* ordered In₀.₅Ga₀.₅S in P4/mmm, no. 123: DFT-PBE average volume per atom 20.9 Å³ per atom
* PtAgCu₄ in Pm, no. 6: EAM (force field) minimum optical phonon frequency ω_min at the Γ point (imaginary modes negative) 41.76 cm⁻¹